DFT results

Q: What does r²SCAN-D4//ωB97X-D3(BJ) give for the reaction CF3CF=CHF(g) + e⁻ → CF3CCHF(g) + F⁺(g) + 2e⁻ (parent molecule: (Z)-1,2,3,3,3-pentafluoropropene)?
A: The thermodynamic threshold (T = 0 K) is 22.60 eV.

Q: What does B2GP-PLYP-D3(BJ)//ωB97X-D3(BJ) give for the electron-attachment-induced fragmentation of vapor-phase SbOBr into SbO⁻ and neutral Br (remark: not checked against measurements)?
A: The thermodynamic threshold (T = 0 K) is 1.41 eV.

Task: estimate the r²SCAN-D4//ωB97X-D3(BJ) result for dissociative electron ionisation of an isolated Nb(OH)4 molecule into Nb(OH)3⁺, neutral OH and 2 outgoing electrons (remark: not checked against measurements).
Answer: thermodynamic threshold (T = 0 K) 10.73 eV

Task: estimate the ωB97M-V//ωB97X-D3(BJ) result for the gas-phase dissociative electron attachment e⁻ + AgCl(CNMe) → AgCl + CNMe⁻ (as loosely held pieces) (CNMe: methyl isocyanide) (remark: not checked against measurements).
Answer: thermodynamic threshold (T = 0 K) 1.77 eV

Q: What does PBE0-D3(BJ)//ωB97X-D3(BJ) give for the gas-phase dissociative ionization e⁻ + AlMe(NMe2) → Al(NMe2)⁺ + CH3 + 2 e⁻ (remark: not checked against measurements)?
A: The thermodynamic threshold (T = 0 K) is 9.45 eV.

Task: estimate the B2GP-PLYP-D3(BJ)//ωB97X-D3(BJ) result for the gas-phase dissociative ionization e⁻ + SbMe2 → SbMe + CH3⁺ + 2 e⁻ (remark: not checked against measurements).
Answer: thermodynamic threshold (T = 0 K) 11.98 eV

Q: What does r²SCAN-D4//ωB97X-D3(BJ) give for electron ionization of gaseous RhF(OH) with neutral loss of RhF to leave OH⁺ and 2 free electrons (remark: not checked against measurements; an electronic state is unsure)?
A: The thermodynamic threshold (T = 0 K) is 16.56 eV.

Task: estimate the r²SCAN-D4//ωB97X-D3(BJ) result for the gas-phase dissociative ionization e⁻ + InMe(acac) → InMe⁺ + acac + 2 e⁻ (acac: acetylacetonato) (remark: not checked against measurements).
Answer: thermodynamic threshold (T = 0 K) 9.81 eV